compound  case  functional  result
gaseous CF3OO  name: trifluoromethylperoxyl radical  ωB97X-D3(BJ)  length of the C–F bond 1.320 Å; length of the C–O bond 1.421 Å; interatomic distance d(O-O) 1.310 Å
gaseous CH2=CF⁺  singlet, cation of: 1-fluorovinyl radical  ωB97X-D3(BJ)  length of the C–F bond 1.210 Å; interatomic distance d(C-C) 1.263 Å; length of the C–H bond 1.095 Å
gaseous (COF)2⁺  doublet, cation of: oxalyl fluoride  ωB97X-D3(BJ)  length of the C–F bond 1.262 Å; length of the C–O bond 1.164 Å; interatomic distance d(C-C) 1.746 Å